Computed values

Q: What does PBEsol + SOC give for orthorhombic NbPt₂Ta in Cmmm?
A: The intraband plasma frequency Ω_p is 6.3 eV, the ⟨v_F²⟩^(1/2) is 0.65 ×10⁶ m/s, the ħω_ln is 16 meV, the coupling-weighted RMS phonon energy is 18 meV, the λ⟨ω²⟩ is 110 meV² and the phonon energy at which the cumulative electron-phonon coupling λ(ω) reaches half its total is 16 meV.

Task: estimate the DFT-r2SCAN result for CaIn in I4/mmm.
Answer: intraband plasma frequency Ω_p 4.1 eV, ⟨v_F²⟩^(1/2) 0.67 ×10⁶ m/s, ħω_ln 10 meV, coupling-weighted RMS phonon energy 13 meV, λ⟨ω²⟩ 56 meV² and phonon energy at which the cumulative electron-phonon coupling λ(ω) reaches half its total 9.6 meV